DFT results

compound; space group; system; functional; remark; result
A15 V3Pt; Pm-3n, no. 223; -; PBEsol+SOC; -; near-Fermi-level density of states (DOS, window half-width ≈ 0.4 eV) 1.240 states/eV per atom
Sn4BiTe5; R-3m, no. 166; V(Sn)^0 (site 1 of 2), 30-atom host supercell; DFT (PBEsol); doubtful: it relaxed to a cell whose proportions differ from the given one's by over 8%; near-Fermi-level density of states (DOS, window half-width ≈ 0.4 eV) 0.288 states/eV per atom
Sc2VRh5B2; P4/mbm; neutral V-on-Rh antisite (14-fold site), 40-atom cell; r2SCAN meta-GGA; doubtful; "near-Fermi-level density of states (DOS, window half-width ≈ 0.4 eV) 0.401 states/eV per atom; spin polarization around the Fermi energy 0.91 %; net spin magnetic moment per cell 3.721 μB; largest atomic spin magnetic moment 1.523 μB"
Ti2CoIn; P-1; -; HSE06 hybrid DFT; -; near-Fermi-level density of states (DOS, window half-width ≈ 0.4 eV) 0.562 states/eV per atom